Simulation summary

| crystal | space group | case | functional | remark | result |
|---|---|---|---|---|---|
| baddeleyite-type HfO₂ | - | lanthanum-niobium pair (La_Hf–Nb_Hf), in its lowest form at each charge | DFT (r2SCAN) | not checked against measurements | charge-state transition level (+1/0) referenced to the VBM 0.02 eV; dε(+1/0)/dP, referenced to the VBM 2 meV/GPa; ∂(E_CBM − ε(+1/0))/∂P 3 meV/GPa |
| wurtzite GaN | P6₃mc | iron-germanium pair (Fe_Ga–Ge_Ga), net spin 5 μB at charge +1 and 4 μB at charge 0 | DFT (r2SCAN) | this method missed its lab check | charge-state transition level (+1/0) referenced to the VBM 1.97 eV; donor ionization energy (+1/0) 0.40 eV |
| α-Al₂O₃ | - | hafnium-magnesium pair (Hf_Al–Mg_Al), in its lowest form at each charge | DD-r2SCAN | not checked against measurements | charge-state transition level (+1/0) referenced to the VBM 1.33 eV; dε(+1/0)/dP, referenced to the VBM -9 meV/GPa; ∂(E_CBM − ε(+1/0))/∂P 59 meV/GPa |
| Si2CN4 | Aea2 | interstitial Ta | r2SCAN with HSE06 band edges | a lower state may be missing; spin-orbit coupling matters here, and is left out; less sure for a partly filled d or f shell; a charge may not be stable; an unsure finite-size correction; the carriers may be the host's own; the host's gap may be too narrow | charge-state transition level (+4/+3) referenced to the VBM 0.02 eV; charge-state transition level (+4/+3) under the CBM 5.75 eV |
| 4H-CSi | P6₃mc | chlorine-titanium pair (Cl_C–Ti_Si), in its lowest form at each charge | DD-r2SCAN | not checked against measurements | charge-state transition level (+3/+2) referenced to the VBM 1.76 eV; dε(+3/+2)/dP, referenced to the VBM 6 meV/GPa; ∂(E_CBM − ε(+3/+2))/∂P -3 meV/GPa |
| HfO₄Si | I4₁/amd | substitutional gadolinium impurity at the silicon site (Gd_Si) | hybrid DFT (HSE06) | a charge may not be stable; the host's gap may be too narrow; not checked against measurements; 4f levels left out | charge-state transition level (+1/0) referenced to the VBM 1.76 eV; donor ionization energy (+1/0) 5.48 eV; acceptor ionization energy (0/-1) 1.92 eV; charge-state transition level (0/-1) under the CBM 5.33 eV |
| Se interstitial inside the layer of free-standing monolayer 2H-WSe₂ | - | - | hybrid DFT (HSE06) | the same atoms are lower as another defect; such values missed their lab check | charge-state transition level (+1/0) referenced to the VBM 0.69 eV |
| beta-Ga2O3 | C2/m | Be on Ga's site, on the Ga site with 4 O neighbours at a mean 1.84 Å, net spin 2 μB at charge +1 and 1 μB at charge 0 | HISS | the same atoms are lower as another defect; this method missed its lab check | charge-state transition level (+1/0) referenced to the VBM 1.12 eV; donor ionization energy (+1/0) 4.27 eV |